Crystal, Symmetry, Case, Theory, Result
VMnGa2, F-43m, on the lattice of VMnAl2, PBEsol+DMFT, largest lasting moment of a d shell in the paramagnet 0.274 μB; largest instantaneous moment of a d shell 2.079 μB; mass enhancement of the quasiparticles 1.338
CoPt2, No. 71, -, PBEsol+DMFT, largest lasting moment of a d shell in the paramagnet 1.419 μB; largest instantaneous moment of a d shell 1.856 μB; mass enhancement of the quasiparticles 2.527
RuSn, No. 221, -, PBEsol+DMFT, largest lasting moment of a d shell in the paramagnet 0.062 μB; largest instantaneous moment of a d shell 1.430 μB; mass enhancement of the quasiparticles 1.145
SnVZr, No. 139, -, PBEsol+DMFT, largest lasting moment of a d shell in the paramagnet 0.440 μB; largest instantaneous moment of a d shell 1.993 μB; mass enhancement of the quasiparticles 1.346
Ti2NiAl9, P-1, -, PBEsol+DMFT, largest lasting moment of a d shell in the paramagnet 0.171 μB; largest instantaneous moment of a d shell 1.686 μB; mass enhancement of the quasiparticles 1.122
InV2, No. 139, "ε_[001] = +1.5%, uniaxial", PBEsol+DMFT, largest lasting moment of a d shell in the paramagnet 0.270 μB; largest instantaneous moment of a d shell 1.939 μB; mass enhancement of the quasiparticles 1.375
HfPtS8Ti2, No. 12, -, PBEsol+DMFT, largest lasting moment of a d shell in the paramagnet 0.000 μB; largest instantaneous moment of a d shell 1.429 μB
LuNi2B2C (lutetium nickel borocarbide), No. 139, "ε_[001] = +0.5%, uniaxial", PBEsol+DMFT, largest lasting moment of a d shell in the paramagnet 0.058 μB; largest instantaneous moment of a d shell 1.050 μB; mass enhancement of the quasiparticles 1.171
CdGeMgRh2, No. 8, -, PBEsol+DMFT, largest lasting moment of a d shell in the paramagnet 0.042 μB; largest instantaneous moment of a d shell 1.070 μB; mass enhancement of the quasiparticles 1.062
Heusler Co2SiTi, -, -, PBEsol+DMFT, largest lasting moment of a d shell in the paramagnet 0.458 μB; largest instantaneous moment of a d shell 1.423 μB; mass enhancement of the quasiparticles 1.812
HfNiPdPt, No. 47, with the lattice vectors of HfRhPtPd, PBEsol+DMFT, largest lasting moment of a d shell in the paramagnet 0.025 μB; largest instantaneous moment of a d shell 1.007 μB; mass enhancement of the quasiparticles 1.134
FeMn3Sc2, No. 166, -, PBEsol+DMFT, largest lasting moment of a d shell in the paramagnet 0.703 μB; largest instantaneous moment of a d shell 2.169 μB; mass enhancement of the quasiparticles 1.764
Ag2BeS4Ti, No. 121, "ε_[100] = -3%, uniaxial", PBEsol+DMFT, largest lasting moment of a d shell in the paramagnet 0.000 μB; largest instantaneous moment of a d shell 1.468 μB
CsCl-type RuTi, -, "ε_[111] = -4.5%, uniaxial", PBEsol+DMFT, largest lasting moment of a d shell in the paramagnet 0.045 μB; largest instantaneous moment of a d shell 1.557 μB; mass enhancement of the quasiparticles 1.114
Zr5NbAu2, P-4m2, -, PBEsol+DMFT, largest lasting moment of a d shell in the paramagnet 0.242 μB; largest instantaneous moment of a d shell 1.799 μB; mass enhancement of the quasiparticles 1.050
Fe2Ni3Cu, P4/mmm, -, PBEsol+DMFT, largest lasting moment of a d shell in the paramagnet 2.090 μB; largest instantaneous moment of a d shell 2.505 μB